Simulation summary

According to HSE06, Sr substituting for Ca in CaMnF6 (space group P312) (1 in 6) has a substitution energy of -0.09 eV.

At the SCAN+rVV10 level, NaMn₃O₆ (space group C2/m) (remark: doubtful: it includes the strain energy of another functional's geometry) shows a formation energy of -2.16 eV per atom.

At the LDA level, the Ca₂MgO₃(112̄0) surface (space group P3̄m1) (9.7 Å slab) shows a computed smallest direct gap of 2.661 eV.

According to PBEsol, the InAl₄As₂Sb₃(010) surface (space group Cm) (6.4 Å slab) has an ionization potential of 5.05 eV.

According to r2SCAN+SOC, the Ta₃W₂Mo(010) surface (space group Cmmm) (6.8 Å slab) has a work function of 4.80 eV.

According to HSE06, a neutral Ge vacancy in CoAl6Ge2 (space group P31m) (27-atom cell, from the pure elements) (remark: doubtful: it includes the strain energy of another functional's geometry) has a formation energy of 1.50 eV.

At the HISS level, Cu(Ga) (4-fold site) in Ca₂ZnGa₃Al₄ (space group P4̄m2) (1 out of 12) (remark: doubtful) shows a density of states within about 0.4 eV of the Fermi level of 0.172 states/eV per atom.

At the AM05 level, neutral V(Fe) in FeCoSi (space group P6̄2m) (27-atom simulation cell) shows a density of states within about 0.4 eV of the Fermi level of 0.940 states/eV per atom, a spin polarisation near the Fermi level of -52.49 %, a net spin moment of the cell of 22.93 μB and a largest spin moment on one atom of 2.516 μB.

At the HSE06+D3(BJ) level, Ta2W3S8Se2 (space group Cm) (remark: doubtful: it includes the strain energy of another functional's geometry) shows a formation energy of -1.04 eV per atom.

At the MACE-MPA-0 (machine-learned potential) level, the (010) surface of MnFe3PtNi3 (space group Imm2) (9.0 Å film) shows a surface energy of 2.28 J/m².

At the SG4 level, a (100) film of Ta7Mo (about 9 Å thick ({110} on the underlying cubic axes), with Cr for the outermost Mo) shows a density of states within about 0.2 eV of the Fermi level of 1.151 states/eV per atom.

According to r2SCAN+SOC, CaPd₇ (space group Fm3̄m) has a density of states within about 0.4 eV of the Fermi level of 1.107 states/eV per atom.

At the HSE06 level, Sb substituting for Mg (site 3 of 3) in Mg3Zn5O8 (space group R3m) (1 in 9) (remark: doubtful: the run may have ended in a false, metastable or unconverged electronic or spin state) shows a computed widest gap near the Fermi level of 2.246 eV.

At the PBEsol level, V substituting for Ta (13-fold site) in a sheet of Ta2S (25% V) (remark: doubtful: the moment doesn't fit the electron count, so bands are partly filled on this k-mesh) shows a net spin moment of the cell of 0.740 μB and a largest spin moment on one atom of 0.598 μB.

At the optB88-vdW level, As(Ge) (next to 2 Ge and 2 Si) in SiGe (space group R3) (1 out of 16) (remark: doubtful: it includes the strain energy of another functional's geometry) shows a substitution energy of 0.16 eV.

According to r2SCAN+rVV10, the gamma-MnO₂(001) surface (space group C2/m) (6.0 Å slab) (remark: not the ground state) has a largest spin moment on one atom of 2.661 μB.